Simulation summary

| Compound | Symmetry | Functional | Result |
|---|---|---|---|
| tetragonal AlPtPdNb | No. 99 | r²SCAN | nearest neighbours (Pd–Al) 2.58 Å; nearest neighbours (Pt–Al) 2.61 Å; nearest neighbours (Nb–Nb) 2.87 Å |
| monoclinic V18Li2O39 | No. 12 | r²SCAN+U | nearest neighbours (V–O) 1.62 Å; nearest neighbours (Li–O) 1.96 Å |
| tetragonal BiGa3Pt4La2 | No. 115 | r²SCAN | nearest neighbours (Pt–Ga) 2.46 Å; nearest neighbours (Pt–Bi) 2.73 Å; nearest neighbours (La–Pt) 3.35 Å |
| tetragonal PtIr2V3 | No. 123 | r²SCAN | nearest neighbours (V–Ir) 2.65 Å; nearest neighbours (Pt–Pt) 2.73 Å |
| triclinic VPdCaO5 | No. 2 | r²SCAN | nearest neighbours (V–O) 1.67 Å; nearest neighbours (Pd–O) 1.89 Å; nearest neighbours (Ca–O) 2.32 Å |
| triclinic V5MnMgO12 | No. 1 | r²SCAN+U | nearest neighbours (V–O) 1.71 Å; nearest neighbours (Mn–O) 2.08 Å; nearest neighbours (Mg–O) 2.10 Å |
| rhombohedral TiNp3Na4S8 | No. 166 | r²SCAN | nearest neighbours (Ti–S) 2.62 Å; nearest neighbours (Np–S) 2.78 Å; nearest neighbours (Na–S) 2.88 Å |
| monoclinic SnHgBrCl | No. 6 | r²SCAN+rVV10 | nearest neighbours (Sn–Br) 2.72 Å; nearest neighbours (Sn–Cl) 2.75 Å; nearest neighbours (Hg–Sn) 3.00 Å |
| rhombohedral Zn2Ni3Sc2 | No. 166 | r²SCAN | nearest neighbours (Ni–Zn) 2.36 Å; nearest neighbours (Sc–Ni) 2.52 Å |
| Ba2PrOsO6 | Fm-3m | r²SCAN | nearest neighbours (Os–O) 1.96 Å; nearest neighbours (Pr–O) 2.33 Å; nearest neighbours (Ba–O) 3.04 Å |
| triclinic C16H12Br2N4O2 | No. 2 | r²SCAN+rVV10 | nearest neighbours (H–O) 1.01 Å; nearest neighbours (C–H) 1.08 Å; nearest neighbours (N–N) 1.25 Å; nearest neighbours (C–O) 1.33 Å; nearest neighbours (C–N) 1.34 Å; nearest neighbours (C–C) 1.38 Å |
| monoclinic Ni2K3O4 | No. 11 | r²SCAN+U | nearest neighbours (Ni–O) 1.79 Å; nearest neighbours (K–O) 2.60 Å |
| orthorhombic Cu5Pd5La2 | No. 47 | r²SCAN | nearest neighbours (Cu–Cu) 2.46 Å; nearest neighbours (Pd–Cu) 2.54 Å; nearest neighbours (La–Cu) 3.02 Å |
| triclinic Fe(CF3SO3)2·6H2O | No. 2 | r²SCAN+U+rVV10 | nearest neighbours (H–O) 0.97 Å; nearest neighbours (C–F) 1.33 Å; nearest neighbours (S–O) 1.45 Å; nearest neighbours (Fe–O) 2.10 Å |
| rhombohedral CuIr2Fe | No. 166 | r²SCAN | nearest neighbours (Fe–Ir) 2.60 Å; nearest neighbours (Ir–Cu) 2.65 Å |
| CuAl5Se8 | P-42m | r²SCAN | nearest neighbours (Al–Se) 2.37 Å; nearest neighbours (Cu–Se) 2.43 Å |
| monoclinic CrTl4Se4 | No. 12 | r²SCAN+rVV10 | nearest neighbours (Cr–Se) 2.53 Å; nearest neighbours (Tl–Se) 2.86 Å |
| orthorhombic AcSbO2Se | No. 63 | r²SCAN | nearest neighbours (Sb–O) 2.13 Å; nearest neighbours (Ac–O) 2.64 Å; nearest neighbours (Ac–Se) 3.15 Å |
| monoclinic MgSc3O | No. 8 | r²SCAN | nearest neighbours (Sc–O) 1.99 Å; nearest neighbours (Mg–O) 2.52 Å; nearest neighbours (Mg–Mg) 3.21 Å |
| orthorhombic FeSc3 | No. 71 | r²SCAN | nearest neighbours (Sc–Fe) 2.61 Å |
| rhombohedral V2CAs2 | No. 166 | r²SCAN+rVV10 | nearest neighbours (V–C) 2.03 Å; nearest neighbours (V–As) 2.59 Å |
| monoclinic Ce3CCl5 | No. 15 | r²SCAN+U | nearest neighbours (Ce–C) 2.31 Å; nearest neighbours (Ce–Cl) 2.81 Å |
| tetragonal Al2Rh2NiFeTi2 | No. 115 | r²SCAN | nearest neighbours (Ti–Fe) 2.57 Å; nearest neighbours (Ti–Rh) 2.57 Å; nearest neighbours (Ni–Al) 2.58 Å; nearest neighbours (Rh–Al) 2.58 Å |
| tetragonal ZnHf2Sc | No. 139 | r²SCAN | nearest neighbours (Sc–Zn) 2.87 Å; nearest neighbours (Hf–Zn) 2.91 Å; nearest neighbours (Hf–Hf) 3.12 Å |